[PBE0-D3(BJ) on r2SCAN+rVV10 geometries] amorphous TiO2, reaction Ti-O + HCl → Ti-Cl + H-O of one molecule with one Ti-O bond, at one 2.08 Å bond picked for a low transition state and for a low product, with the attacked Ti bonded to 5 O, and the leaving O to 2 Ti at an angle of 143° to the bond (remark: a learned potential made the glass; the molecule falls apart with no barrier; the attacked bond doesn't fully break): computed gap of the cell at Γ (in the product) = 4.63 eV